glassy As19Te59Se22 by r²SCAN -> low-frequency dielectric constant 21.625
glassy Ga16S46Se38 by r²SCAN -> low-frequency dielectric constant 8.342
amorphous Bi63Nb25Al12 oxide by r²SCAN (remark: a learned potential made the glass) -> low-frequency dielectric constant 26.882
amorphous Sb16Se84 by r²SCAN -> low-frequency dielectric constant 12.003
amorphous In12Se88 by r²SCAN -> low-frequency dielectric constant 10.911
amorphous Bi57Ta21Hf13Zn9 oxide by r²SCAN (remark: a learned potential made the glass) -> low-frequency dielectric constant 28.477
glassy Sb7Se72Te21 by r²SCAN -> low-frequency dielectric constant 15.225